First-principles data

Formula; Case; Method; Remark; Thermochemical onset at 0 K [eV]
gas-phase dissociative ionization e⁻ + AsH2(NMe2) → AsH2⁺ + NMe2 + 2 e⁻; -; PBE0-D3(BJ)//ωB97X-D3(BJ); not checked against measurements; 11.66
gas-phase dissociative ionization e⁻ + HiPr-fmd → CH3CHNCHNHCH(CH3)2 + CH3⁺ + 2 e⁻; parent molecule: N,N'-diisopropylformamidine; r2SCAN-D4//ωB97X-D3(BJ); -; 12.97
gas-phase dissociative electron attachment e⁻ + GeCl(OMe) → GeCl⁻ + OCH3; -; PBE0-D3(BJ)//ωB97X-D3(BJ); not checked against measurements; 2.42
the gas-phase dissociative ionization e⁻ + SiF2Br2 → SiF2Br + Br⁺ + 2 e⁻; -; ωB97M-V//ωB97X-D3(BJ); not checked against measurements; 15.79
the gas-phase dissociative ionization e⁻ + SiH3(NC4H8) → SiH2(NC4H8) + H⁺ + 2 e⁻; ligand: pyrrolidino; CCSD(T)//ωB97X-D3(BJ); not checked against measurements; 17.39
gas-phase dissociative ionization e⁻ + AlPhCl → AlPh⁺ + Cl + 2 e⁻; -; CCSD(T)//ωB97X-D3(BJ); not checked against measurements; 11.24
Cl⁻ + CCl2CH⁺ (rearranged) ion-pair channel of gas-phase C2HCl3 under electron impact; parent molecule: trichloroethylene; r2SCAN-D4//ωB97X-D3(BJ); not checked against measurements; 8.83
the gas-phase dissociative ionization e⁻ + MoCl4(NEtMe) → MoCl3(NEtMe)⁺ + Cl + 2 e⁻; -; PBE0-D3(BJ)//ωB97X-D3(BJ); not checked against measurements; 9.72
dissociative ionization of gaseous GaF3(C2H4) to GaF3⁺ + C2H4 + 2e⁻ by electron impact; -; CCSD(T)//ωB97X-D3(BJ); not checked against measurements; 14.87
gas-phase ion-pair formation e⁻ + B(SMe)3 → B(SMe)2⁺ + SMe⁻ + e⁻; -; r2SCAN-D4//ωB97X-D3(BJ); not checked against measurements; 8.78
gas-phase CO⁺ formation via e⁻ + RuF2(CO)4 → RuF2(CO)3 + CO⁺ + 2e⁻; -; B2GP-PLYP-D3(BJ)//ωB97X-D3(BJ); not checked against measurements; 15.05
the gas-phase ion-pair formation e⁻ + SiH3(NEt2) → SiH3⁻ + NEt2⁺ (rearranged) + e⁻; -; PBE0-D3(BJ)//ωB97X-D3(BJ); not checked against measurements; 7.40
gas-phase ion-pair formation e⁻ + MoPhF5 → MoPhF4⁺ (rearranged) + F⁻ + e⁻; -; PBE0-D3(BJ)//ωB97X-D3(BJ); "not checked against measurements; a ground state's spin is unsure"; 8.27
gas-phase dissociative electron attachment e⁻ + P(iPr)Cl2 → PCl2 + iPr⁻; -; CCSD(T)//ωB97X-D3(BJ); not checked against measurements; 3.09
the gas-phase dissociative ionization e⁻ + PtHMe3 → PtHMe2 + CH3⁺ + 2 e⁻; -; ωB97M-V//ωB97X-D3(BJ); not checked against measurements; 11.52
gas-phase dissociative electron attachment e⁻ + NEt3 → NEt2⁻ + C2H5; parent molecule: triethylamine; r2SCAN-D4//ωB97X-D3(BJ); not checked against measurements; 2.10